S(Si) in zinc-blende Si0.5Ge0.5 (ordered alloy, q = +2, Td) was studied in RPBE at r2SCAN's lattice, where its mean bond length d_S–Ge from the defect S to its 4 nearest Ge atoms (64-atom host supercell, 1×1×1 k-mesh) equals 2.515 Å.